Simulation summary

VASP (PBEsol, Makov-Payne) run on complex of 3-fold coordinated O with neighboring Sn and La in HfO2 for Δμ(O) = −2 eV finished: thermal trap depth (1st electron) = 0.183 eV, first-electron optical trap depth = 1.16 eV, BE = 0.121 eV